Q: What does PET-OMat-S (machine-learned potential) give for Au₂CoSn (space group P-6m2, #187) (remark: not the ground state; doubtful: it relaxed to a cell whose proportions differ from the given one's by over 8%)?
A: The VRH shear modulus G is 12.64 GPa, the Young's modulus (Voigt–Reuss–Hill average) is 36.09 GPa, the elastic tensor component C11 is 88.32 GPa, the elastic tensor component C12 is 81.34 GPa, the elastic tensor component C13 is 77.58 GPa and the elastic tensor component C33 is 103.9 GPa.

Task: estimate the MACE-MPA-0 (machine-learned potential) result for NbAg (space group Cmmm, #65) (remark: doubtful: it relaxed to a cell whose proportions differ from the given one's by over 8%).
Answer: VRH shear modulus G 36.80 GPa and Young's modulus (Voigt–Reuss–Hill average) 101.5 GPa

Q: What does SevenNet-0 (machine-learned potential) give for Zr₃Nb₂N₅ (space group R-3m, #166)?
A: The VRH shear modulus G is 84.34 GPa, the Young's modulus (Voigt–Reuss–Hill average) is 230.4 GPa, the elastic tensor component C11 is 390.6 GPa, the elastic tensor component C12 is 223.2 GPa, the elastic tensor component C13 is 247.1 GPa and the elastic tensor component C33 is 363.3 GPa.

Q: What does MACE-MPA-0+D3(BJ) (machine-learned potential) give for YOBiS2 (space group P4/nmm)?
A: The VRH shear modulus G is 32.83 GPa, the Young's modulus (Voigt–Reuss–Hill average) is 86.10 GPa, the elastic tensor component C11 is 153.3 GPa, the elastic tensor component C12 is 77.88 GPa, the elastic tensor component C13 is 40.26 GPa and the elastic tensor component C33 is 95.69 GPa.

Q: What does MACE-MPA-0 (machine-learned potential) give for Hf₅ZrN₆ (space group P4/mmm, #123)?
A: The VRH shear modulus G is 127.0 GPa, the Young's modulus (Voigt–Reuss–Hill average) is 330.5 GPa, the elastic tensor component C11 is 436.6 GPa, the elastic tensor component C12 is 226.6 GPa, the elastic tensor component C13 is 164.2 GPa and the elastic tensor component C33 is 505.9 GPa.

Task: estimate the PET-MAD-S 1.6 (machine-learned potential) result for AgAlTe₂O₈ (space group P2/c, #13).
Answer: VRH shear modulus G 47.42 GPa, Young's modulus (Voigt–Reuss–Hill average) 125.9 GPa, Poisson's ratio ν_H in the Hill approximation 0.327, polycrystalline longitudinal sound velocity 5.478 km s⁻¹, transverse acoustic velocity v_T in polycrystalline form 2.777 km s⁻¹ and Θ_D (elastic) 408.7 K

Task: estimate the PET-OMAD-S (machine-learned potential) result for Cd₄TeSe₃ (space group P-43m, #215) (with the lattice vectors of Hg₄TeSe₃).
Answer: VRH shear modulus G 15.13 GPa, Young's modulus (Voigt–Reuss–Hill average) 40.71 GPa, elastic tensor component C11 55.78 GPa, elastic tensor component C12 37.98 GPa, elastic tensor component C44 21.58 GPa and Poisson's ratio ν_H in the Hill approximation 0.345

Q: What does MACE-MPA-0 (machine-learned potential) give for MgGa₃ (space group Pm-3m, #221)?
A: The VRH shear modulus G is 10.75 GPa, the Young's modulus (Voigt–Reuss–Hill average) is 29.93 GPa, the elastic tensor component C11 is 60.50 GPa, the elastic tensor component C12 is 39.60 GPa, the elastic tensor component C44 is 10.95 GPa and the Poisson's ratio ν_H in the Hill approximation is 0.393.

Q: What does MACE-MPA-0 (machine-learned potential) give for NaCuI₂O₆ (space group Pc, #7)?
A: The VRH shear modulus G is 9.80 GPa, the Young's modulus (Voigt–Reuss–Hill average) is 25.10 GPa, the Poisson's ratio ν_H in the Hill approximation is 0.280, the polycrystalline longitudinal sound velocity is 2.909 km s⁻¹, the transverse acoustic velocity v_T in polycrystalline form is 1.608 km s⁻¹ and the Θ_D (elastic) is 199.5 K.

Q: What does PET-OMat-S (machine-learned potential) give for Ni₄GeSi₃ (space group R3, #146)?
A: The VRH shear modulus G is 34.97 GPa, the Young's modulus (Voigt–Reuss–Hill average) is 97.90 GPa, the elastic tensor component C11 is 231.2 GPa, the elastic tensor component C12 is 130.7 GPa, the elastic tensor component C13 is 135.8 GPa and the elastic tensor component C33 is 202.0 GPa.

Task: estimate the MACE-MPA-0 (machine-learned potential) result for Ba₂SrZr₃O₉ (space group P-3m1, #164).
Answer: VRH shear modulus G 84.46 GPa, Young's modulus (Voigt–Reuss–Hill average) 213.7 GPa, elastic tensor component C11 261.8 GPa, elastic tensor component C12 91.72 GPa, elastic tensor component C13 101.9 GPa and elastic tensor component C33 249.8 GPa

Q: What does SevenNet-l3i5 (machine-learned potential) give for BaSrInTaO₆ (space group F-43m, #216)?
A: The VRH shear modulus G is 37.73 GPa, the Young's modulus (Voigt–Reuss–Hill average) is 104.1 GPa, the elastic tensor component C11 is 253.7 GPa, the elastic tensor component C12 is 89.12 GPa and the elastic tensor component C44 is 21.02 GPa.

Q: What does MACE-MPA-0 (machine-learned potential) give for Hf₂PtNiSn₂ (space group R3m, #160)?
A: The VRH shear modulus G is 62.14 GPa, the Young's modulus (Voigt–Reuss–Hill average) is 162.1 GPa, the elastic tensor component C11 is 222.1 GPa, the elastic tensor component C12 is 99.92 GPa, the elastic tensor component C13 is 94.28 GPa and the elastic tensor component C33 is 222.6 GPa.

Task: estimate the MACE-MPA-0+D3(BJ) (machine-learned potential) result for Al5P2As3 (space group R3m).
Answer: VRH shear modulus G 37.36 GPa, Young's modulus (Voigt–Reuss–Hill average) 98.86 GPa, elastic tensor component C11 151.5 GPa, elastic tensor component C12 67.65 GPa, elastic tensor component C13 58.43 GPa and elastic tensor component C33 166.7 GPa

Q: What does MACE-MPA-0 (machine-learned potential) give for Ba2HfZrO6 (space group P4/mmm)?
A: The VRH shear modulus G is 90.93 GPa, the Young's modulus (Voigt–Reuss–Hill average) is 228.0 GPa, the elastic tensor component C11 is 293.6 GPa, the elastic tensor component C12 is 85.04 GPa, the elastic tensor component C13 is 84.54 GPa and the elastic tensor component C33 is 292.9 GPa.

Q: What does PET-OMat-S (machine-learned potential) give for MnReS4 (space group P2/m)?
A: The VRH shear modulus G is 101.5 GPa and the Young's modulus (Voigt–Reuss–Hill average) is 224.9 GPa.